Calculated properties

crystal; system; method; remark; E_removal (neutral Si(OH) to infinite separation, unrelaxed) [eV]
Si(111), with one OH on each top Si atom; recoil ejection of Si(OH) from the surface, T = 0 K, supercell area 1.15 nm², outward normal recoil of the whole Si(OH) species, with its Si atom 2.15 Å deeper than the topmost atom and 3 Si–Si bonds to the surface; r²SCAN; this method missed its lab check on differences between elements' cohesive energies; 6.11